Computed values

Q: What does HSE06+D3 give for chalcopyrite CuGaTe2 (space group I-42d)?
A: The compression modulus is 61 GPa.
When CuGaTe2 (I-42d) is measured, the bulk modulus is 44 GPa (chalcopyrite).

Q: What does revPBE+D3 give for CeRu2Si2 (space group I4/mmm)?
A: The enthalpy of formation is -0.89 eV/atom.

Q: What does PBE give for RbTiO(AsO4) (space group Pna21)?
A: The enthalpy of formation is -2.13 eV/atom.

Q: What does HSEsol give for double perovskite barium gadolinium niobate (space group I4/m)?
A: The calculated band gap E_g is 4.58 eV.